DFT results

[transition-state theory on optB88-vdW//r2SCAN+rVV10] hydroxylated monoclinic HfO2(-111), with 2.3 terminal OH and 2.3 bridging OH per nm², reaction O-[C3H9Si]* + MoO2Cl2 → O-MoO2Cl* + [C3H9Si]Cl at a full inhibitor layer of (dimethylamino)trimethylsilane (bound by SiMe3(NMe2) + H* → SiC3H9* + C2H7N; 3.1 per nm²), 1.31 nm² cell, gas at 10 Pa (remark: not checked against measurements; an unconfirmed saddle; with estimated vibrations): activation energy of the reaction from the adsorbed state, from the local Arrhenius slope at 400 °C = 0.93 eV, log10 of the rate constant from the adsorbed state in s⁻¹ at 400 °C = 3.8, log10 of the reverse rate constant in s⁻¹ at 400 °C = 1.0, log10 of the reaction probability at 400 °C = -10.2